DFT results

crystal & space group & method & cell volume per atom [A^3/atom] \\
\hline
LiNa$_2$PSe$_4$ & No. 82 & PET-OMat-S (machine-learned potential) & 25.4 \\
GeLi$_2$RaSe$_4$ & No. 121 & PET-MAD-S 1.6 (machine-learned potential) & 27.4 \\
NaP$_2$RbZn$_2$ & No. 99 & r2SCAN+D3(BJ) & 22.0 \\
As$_2$Ga$_6$PSb$_3$ & No. 156 & DFT-PBEsol & 25.1 \\